{"formula": "Al6P3As2Sb", "sg": "Cm", "case": "Be substituting for Al (site 4 of 6), 1 in 36", "xc": "DFT (PBEsol)", "calculated widest band gap in the vicinity of the Fermi level [eV]": 0.627, "calculated occupied-unoccupied gap [eV]": 0.000}
{"formula": "LaMnRuP2", "sg": "I-4m2", "case": "(100) surface, 10.0 Å film", "xc": "DFT (PBEsol)", "average DOS within approximately ±0.2 eV of the Fermi level [states/eV per atom]": 0.830, "spin polarisation of the electronic states near the Fermi level [%]": -9.47, "maximum site-projected spin moment [Bohr magnetons]": 2.184}